Crystal  Space group  System  Functional  Result
SrSnO₃  P4/mbm  -2.25% biaxial strain in the (001) plane  GGA-PBE  reciprocal of the direction-averaged inverse hole effective mass 0.996 m₀; average in-plane stress (tensile positive) -5.938 GPa
Al₂NAs  Pmn2₁  +2% uniaxial strain along [100]  GGA-PBE  calculated VBM–CBM gap 0.00 eV
Co₃Ge₂  P6̄m2  -0.75% uniaxial strain along [0001]  optB88-vdW  calculated VBM–CBM gap 0.00 eV
WSSe  -  sheet, +1.6% biaxial strain in its plane  GGA-PBEsol  frequency of the lowest Γ-point optical mode (negative values denote imaginary frequencies) 200.2 cm⁻¹